We ran rev-vdW-DF2 on SiH3(NMe2) adsorbed on bare Ir(111) (coverage 0.98 per nm², reacted: split into SiC2H6N (on Ir) and 3 × H (on Ir), 3 Si-H bonds opened) and found that its shortest bond from adsorbate Si to surface Ir is 2.31 Å.
We ran rev-vdW-DF2 on SiHCl adsorbed on Si-terminated IrSi(011) (axes b < a < c) and found that its shortest bond from adsorbate Si to surface Ir is 2.35 Å, its Si-H bond length within the adsorbate is 1.50 Å and its Si-Cl bond length within the adsorbate is 2.09 Å.